Simulation summary

low-cristobalite SiO2 (101) facet terminated by single silanols at 4.9/nm², O atom (in Cl2HHfO; bonded to H and Hf; accepting an H bond from O) of the adsorbed product of the step O-HfCl3* + H2O → O-HfCl2(OH)* + HCl (earlier: HfCl4 binds at O-H and loses Cl as HCl), adsorbate coverage of 0.61 per nm² by r2SCAN ΔSCF on r2SCAN+rVV10 geometries (remark: its lab check passed, but had no case like this; the product may have lower forms) => BE(O 1s) relative to E_vac of the surface prior to adsorption (single-line experimental calibration) 538.05 eV, O 1s binding energy shift relative to the substrate peak 0.08 eV, O 1s initial-state shift vs. the substrate line 0.14 eV, final-state (screening) contribution to the O 1s binding energy shift from the substrate line -0.06 eV